First-principles data

According to r2SCAN+rVV10//rev-vdW-DF2, the reaction MoO(NH2)* → MoO* + NH2* on Mo/N-terminated β-Mo2N(001) (remark: this method puts whole depositions too far uphill) has a reaction energy with each species adsorbed separately of 1.29 eV.
At the RPBE//r2SCAN+rVV10 level, the reaction Cl* + H* → HCl(g) (recombinative desorption) at an adatom and the nearest rest atom (Si-Cl and Ge-H) on otherwise adsorbate-free Si(111)-2×2 with adatoms (1.54 nm² cell) (remark: not checked against measurements) shows a reaction energy including product desorption of 1.72 eV, a pre-desorption reaction energy (to adsorbed products) of 1.66 eV and a desorption energy of the gaseous product of 0.06 eV.